Within CCSD(T)//ωB97X-D3(BJ), the gas-phase protolysis SiH(OCH3)3 + H2 → SiH2(OCH3)2 + CH3OH (remark: the same calculation in ωB97M-V missed its lab check on activation energies) is found to have an activation enthalpy at 298 K (from separated reactants, singlet path) of 224.6 kJ/mol.
cubic InAs (indium arsenide) (F4̄3m) (pure shear stress on the (001) plane in the [100] direction) was studied in r²SCAN, where its volume change (at 1.4% shear strain) equals 0.0 %, its volume change (at 3.5% shear strain) equals 0.0 %, its volume change (at 7% shear strain) equals 0.0 %, its volume change (at 10.5% shear strain) equals -0.1 %, its volume change (at 14% shear strain) equals -0.1 % and its volume change (at 17.5% shear strain) equals -0.1 %.
Within PBEsol, polar o-Hf₀.₅Zr₀.₅O₂ with 3.12% of the cations replaced by Zn and 1.56% of the O sites left vacant as compensation (+2% biaxially strained (111) film, disorder represented by a single Zr₁₆Hf₁₅ZnO₆₃ SQS, concerted polarization flip along the tetragonal pathway) (remark: not checked against measurements; the tetragonal structure is distorted) is found to have a switching barrier of 30.0 meV per formula unit, an energy of the reversed state relative to the start, with the dopants left in place of 4.6 meV per formula unit and a spontaneous polarization (half the charge switched along c) of 44.4 μC/cm².
Within harmonic transition-state theory on RPBE//rev-vdW-DF2, the reaction Al(EtCp)I2* → AlI2* + (EtCp)* on Al/Co-terminated CoAl(110) (remark: a bond is so stretched that an adsorbate may be little more than its pieces; an adsorbate's ring lies on the surface, and has nearly left its metal; the program warned about an electronic state; the barrier may be far too high, as the path may not begin at the reactant's lowest pose) is found to have a log10 of the forward rate constant in s⁻¹ (200 °C) of -1.0, a log10 of the forward rate constant in s⁻¹ (300 °C) of 1.6 and a log10 of the forward rate constant in s⁻¹ (400 °C) of 3.4.
Within r2SCAN ΔSCF, an O atom (neighbours Zn at 2.00 Å (which has 4 O), In at 2.10 Å (6 O), In at 2.17 Å (3 O); 2.48 Å from the defect) at an O vacancy with one H 2.7 Å away (charge -1; as H on metal; the missing O was bonded to 4 In; the metals nearest to the vacant site are In at 1.9 Å, In at 2.3 Å, In at 2.6 Å, In at 2.7 Å and In at 2.8 Å) in a-In–Ga–Zn–O with cation ratio In:Ga:Zn = 3:1:1 (remark: not checked against measurements; a learned potential made the glass; it may ionize in a larger cell; metals trap two of the electrons, and in HSE06 such forms are almost never as stable as charge +1; without the cell's charged background, about 0.2 eV higher per unit of positive charge) is found to have a core-level O 1s binding-energy shift (relative to its element's mean in the defect-free film) of -0.96 eV.
Within r2SCAN+rVV10 with HSE06 band edges, potassium substituting for aluminum (K_Al) in tetragonal ordered Ga₀.₅Al₀.₅Sb (P4̄m2) (chemically ordered alloy) (remark: spin-orbit coupling matters here, and is left out) is found to have a transition level above valence band (-1/-2) of 0.46 eV and a transition level below conduction band (-1/-2) of 0.63 eV.
Within RPBE//r2SCAN+rVV10, the reaction In* + 3 F* + CF3COOH(g) → In vacancy + InF2(CF3COO)(g) + HF(g) at a top In atom (originally bonded to 6 F) on InF₃(011̄2) (in-plane supercell area: 1.17 nm2) (remark: r2SCAN+rVV10 missed its lab check on which materials etch) is found to have an overall reaction energy per atom removed of 2.99 eV.
monoclinic Ga₂O₃ (gallium(III) oxide) (C2/m) (isostructural with β-Ga2O3, b < c < a setting, β = 104°, [001] compressive loading, remaining stresses relaxed to zero) was studied in r²SCAN (remark: past the first instability in r2SCAN), where its transverse strain (perpendicular to the load and to [010], at 12% compressive strain) equals 7.4 %, its transverse strain (perpendicular to the load and to [010], at 14% compressive strain) equals 8.5 %, its transverse strain (perpendicular to the load and to [010], at 16% compressive strain) equals 9.6 %, its transverse strain (perpendicular to the load and to [010], at 18% compressive strain) equals 10.7 %, its transverse strain (perpendicular to the load and to [010], at 20% compressive strain) equals 11.9 % and its transverse strain (perpendicular to the load and to [010], at 22% compressive strain) equals 13.1 %.
Mo on Mg's site in Mg3CdTe4 (P-43m) (an ordered alloy) was studied in DD-RSH-CAM, where its distance from the Mo atom to its nearest neighbour, Te (charge +2) equals 2.62 Å, its displacement of the Mo atom from the lattice site (charge +2) equals 0.01 Å, its distance from the Mo atom to its nearest neighbour, Te (charge +1) equals 2.71 Å, its displacement of the Mo atom from the lattice site (charge +1) equals 0.13 Å, its distance from the Mo atom to its nearest neighbour, Te (charge 0) equals 2.80 Å and its displacement of the Mo atom from the lattice site (charge 0) equals 0.08 Å.
the step HCOOH* → HCO* + OH* on the (111) surface of rhodium precovered with 1.9 (EtCp) per nm² (periodic surface cell of 1.57 square nanometres) was studied in harmonic transition-state theory on optB88-vdW//rev-vdW-DF2 (remark: the same calculation in rev-vdW-DF2 missed its lab check on clean surfaces' barriers; any barrier to entering the layer is left out), where its log10 of the reaction probability per collision from the gas (300 °C, if the layer doesn't block it) equals -1.3.
Within ωB97M-V/SMD//B3LYP-D4 with no outer waters, the aqueous conversion of [Fe(C7H5O2)(H2O)5]²⁺ (octahedral, sextet, ligand bound by 1 carboxyl O) to [Fe(C7H5O2)(H2O)4]²⁺ (octahedral, sextet, ligand bound by 2 carboxyl O) (balanced by liquid water; ligand, in any protonation state: benzoate) (remark: not checked against measurements) is found to have a standard Gibbs energy change at 25 °C of 9.9 kJ/mol.
the gas-phase ligand exchange PtF6 + SiH2Cl2 → PtClF5 + SiH2ClF was studied in r2SCAN-D4//ωB97X-D3(BJ) (remark: not checked against measurements; a lower saddle may exist; strong spin-orbit coupling is left out), where its transition-state enthalpy at 298 K (relative to the separated reactants, triplet path, step 2 of 2) equals 4.8 kJ/mol.
Within PBEsol ΔSCF on r2SCAN+rVV10 geometries, a Cl atom (bonded to Si, and to Si of the surface; Cl-Si 2.34 Å, Cl-surface Si 2.24 Å) of intact adsorbed SiHCl3 on β-Si₃N₄ (0001) surface without adsorbates (coverage = 0.67/nm2) (remark: not checked against measurements; the surface is metastable, as it has a lower form; at best metastable, as a reacted form is lower) is found to have a core-level Cl 2p3/2 binding-energy shift (relative to Cl bonded to Si in gaseous SiHCl3) of -0.63 eV.
an interstitial N2 molecule in amorphous Ga-Zn oxide (Ga:Zn = 2:1) was studied in HISS (remark: a learned potential made the glass; not checked against measurements; a lower hop is often missed; one hop doesn't show how mobile it is), where its standard deviation over sites beside voids of the lowest single-hop barrier (charge 0, N2 moves to another place) equals 0.60 eV.
Within LAK on r2SCAN geometries, an O atom (neighbours Ga at 1.86 Å (which has 4 O), Zn at 2.01 Å (4 O), Zn at 2.04 Å (4 O), In at 2.23 Å (4 O); 3.32 Å from the defect) at an O vacancy with one H 3.3 Å away (charge -1; as H on metal; the missing O was bonded to 2 In and 2 Zn; the metals nearest to the vacant site are In at 1.6 Å, Zn at 1.8 Å, Zn at 2.0 Å, Zn at 2.3 Å and Zn at 3.6 Å) in a-In–Ga–Zn–O with cation ratio In:Ga:Zn = 5:1:6 (remark: such values missed their lab check; a learned potential made the glass; it may ionize in a larger cell; metals trap two of the electrons, and in HSE06 such forms are almost never as stable as charge +1; the sign means little, as η is near 1) is found to have a quadrupole coupling C_Q of ¹⁷O of -2.01 MHz and a field-gradient asymmetry η of 0.78.
gas-phase ligand exchange between SnH₂(CH₃)₂ and BH₃ to form SnH₃(CH₃) and BH₂CH₃ was studied in ωB97X-D3(BJ), where its activation entropy at 298 K and 1 bar (from separated reactants, singlet path) equals -145.3 J/(mol K) and its zero-point contribution to the activation enthalpy (from separated reactants, singlet path) equals 13.6 kJ/mol.
Within LAK on r2SCAN geometries, a Ga atom (bonded to 4 O; 3.39 Å from the defect) at interstitial H (charge -1; as H on metal; nearest metals Ga at 1.6 Å, In at 2.3 Å, In at 3.0 Å, Ga at 3.4 Å and In at 3.5 Å) in amorphous In-Ga oxide (In:Ga = 3:1) (remark: such values missed their lab check; a learned potential made the glass; usually not the lowest form at this charge; includes a lasting rearrangement of the glass) is found to have a quadrupole coupling C_Q of ⁷¹Ga of -11.4 MHz.
Interstitial vanadium in cubic HfN (hafnium nitride) (Fm3̄m) was studied in r²SCAN (remark: not checked against measurements), where its solution energy (against bulk V) equals 8.57 eV.
The reaction Si-O + NH3 → Si-NH2 + H-O of one molecule with one Si-O bond in amorphous phase of La₂Si₂O₇ (one low-TS site: 1.62 Å Si–O bond, target Si with 4 O nearest neighbours, departing O with 1 Si and 2 La nearest neighbours at angles of 85° and 125° to the bond, after reaction (product)) was studied in r2SCAN+rVV10 (remark: a learned potential made the glass; other bonds change too), where its distance from the attacked Si to the leaving O equals 3.12 Å, its distance from the attacked Si to the molecule's N equals 1.72 Å, its distance from the molecule's N to the transferred H equals 3.15 Å and its distance from the leaving O to the transferred H equals 0.97 Å.
Within LAK on r2SCAN+rVV10 geometries, 2H-phase WS₂ (P63/mmc) with 2.08% F-for-S substitution (dopant concentration 7.7×10²⁰ cm⁻³) (bulk layered crystal, periodic neutral dopants, undoped r2SCAN+rVV10 lattice, site symmetry m, no SOC) (remark: not checked against measurements; another form is close in energy, and other methods may prefer it; one dopant per cell can't show mixed charge states) is found to have a number of free carriers per dopant in the host's bands of 0.00.
An O atom (bonded to 4 In; 3.31 Å from the defect) at an O vacancy (charge +2; the missing O was bonded to 3 In; nearest metals In at 2.2 Å, In at 2.3 Å, In at 2.5 Å, In at 3.4 Å and In at 3.4 Å) in amorphous In-Ga mixed oxide with a molar In-to-Ga ratio of 2:1 was studied in r²SCAN (remark: not checked against measurements; a learned potential made the glass; without the cell's charged background, about 0.2 eV higher per unit of positive charge; with the core hole its sign may differ), where its initial-state O 1s binding-energy shift (relative to its element's mean in the defect-free film) equals 0.15 eV and its initial-state O 1s binding-energy shift (relative to the same atom without the defect) equals 0.25 eV.
Within ωB97M-V/SMD//B3LYP-D4 with no outer waters, aqueous-phase [PtBr(H₂O)₃]+ (singlet, square-planar structure) is found to have a HOMO energy of -9.437 eV, a LUMO energy (may be a diffuse state) of -0.163 eV, a continuum solvation energy of -343.7 kJ/mol and a dipole moment (about the center of mass) of 10.15 D.
Within DD-r2SCAN, interstitial iron (Feᵢ) in sapphire (aluminum oxide) (spin-polarized, total moment 1 μB at charge state +3 and 0 μB at charge state +2) (remark: the spin is unsure; a lower electronic state was found) is found to have a mass-weighted displacement ΔQ between the charge states (+3/+2) of 1.07 amu^½ Å and a largest displacement of an atom between the charge states (+3/+2) of 0.07 Å.
Within r2SCAN on HSE06 geometries, F on O's site next to N on O's site in MgO (Fm-3m) (charge +1, spin 1/2, about C2 symmetry, nucleus: O with 6 Mg at 2.09 to 2.12 Å, 2.97 Å from the atom with the most spin, mean of 2 alike) (remark: in a test radical the isotropic part was over 25% off the all-electron value) is found to have an isotropic ¹⁷O hyperfine coupling a of -7.78 MHz and an axial ¹⁷O hyperfine coupling b (A∥ = a + 2b) of -5.47 MHz.
Within HSE06, interstitial Ni in ZrSiO4 (I41/amd) (remark: a lower state may be missing; the carriers may be the host's own; a charge may not be stable; this method missed its lab check) is found to have a lowest stable charge of -2 e.
Within rev-vdW-DF2 on r2SCAN+rVV10 geometries, the reaction Si-N + HCl → Si-Cl + H-N of one molecule with one Si-N bond in amorphous phase of Si₂N₂O (attack on Si bonded to 4 N, cleaving one typical 1.7 Å bond to N that links 3 Si, at 111° and 116° to that bond) (remark: the same calculation in r2SCAN+rVV10 missed its lab check on reaction energies; a learned potential made the glass; the molecule splits at another bond first; the attacked bond doesn't fully break) is found to have a reaction energy (from the free gas and the empty glass, negative if favourable) of 0.66 eV.
Within PBEsol, an SnS-type monolayer of Pb2SeTe (Pb and Se above, Pb and Te below) (relaxed from a polar start) (remark: not checked against measurements) is found to have an effective charge of a metal atom over its polar displacement of 5.0 e.
The V_Si–Cl complex in orthorhombic IrSi (iridium monosilicide) (Pnma) (Cl with 6 Ir and 2 Si neighbors) was studied in r2SCAN+rVV10 on rescaled r2SCAN geometries (remark: not checked against measurements; the small cell strains the interstitial, raising its energy), where its binding energy of interstitial Cl to the vacancy (positive if they attract, without zero-point energy) equals 4.70 eV and its binding energy of interstitial Cl to the vacancy (positive if they attract, with zero-point energy from r2SCAN) equals 4.73 eV.
Within RPBE//r2SCAN+rVV10, the reaction SiH2Cl* → SiHCl* + H* (decomposition of an adsorbed fragment; the group's H moves to a surface Si atom that is three or more bonds from its site, and its Si atom bonds to a surface C atom that is two bonds from its site) at the two atoms of one dimer (Si-SiH2Cl and Si-Cl) on otherwise clean Si(001)-(2×1) with one C substituent in the nearest equivalent top site unbonded to the site (2.36 nm² simulation cell) (remark: not checked against measurements; the reference surface relaxed to a lower form) is found to have a reaction energy of -0.14 eV and a reaction energy (to the product, at the best site found) of -0.68 eV.
The reaction SiH4(g) + Cl* → SiH3* + HCl(g) (exchange with a surface group; the two bonds swap partners) at a surface Sn atom next to Ge on Ge(001) surface with a 2×1 surface unit cell and Cl termination (2.56 nm² simulation cell) was studied in ωB97M-V//r2SCAN+rVV10 (remark: not checked against measurements), where its adsorption energy before reaction (negative if bound) equals -0.24 eV, its reaction energy (from the separated reactants to the separated products) equals 0.15 eV, its reaction energy (from the separated reactants to the adsorbed products, before desorption) equals 0.01 eV and its desorption energy of the gaseous product equals 0.15 eV.
Sn_3/WC(0001)-W (clean surface, W-terminated) (lowest-energy non-flat-lying structure) was studied in r2SCAN+rVV10, where its shortest Sn-Sn distance within the cluster equals 2.78 Å, its shortest distance to a surface W atom equals 2.64 Å, its net Bader charge on the cluster equals -0.20 e, its net Hirshfeld spin moment on the cluster equals 0.0 μB and its adhesion energy against the free cluster frozen in this shape (positive if bound) equals 5.95 eV.
gaseous Ru(chd)(CO)2 (name: dicarbonyl(1,3-cyclohexadiene)ruthenium) was studied in binary-encounter-Bethe (BEB) theory on G0W0 levels//ωB97X-D3(BJ) (remark: not checked against measurements), where its total electron-impact ionization cross section at 50 eV equals 26.6 Å², its total electron-impact ionization cross section at 70 eV equals 28.2 Å², its total electron-impact ionization cross section at 100 eV equals 27.7 Å², its total electron-impact ionization cross section at 200 eV equals 22.3 Å², its total electron-impact ionization cross section at 500 eV equals 13.3 Å² and its total electron-impact ionization cross section at 1000 eV equals 8.12 Å².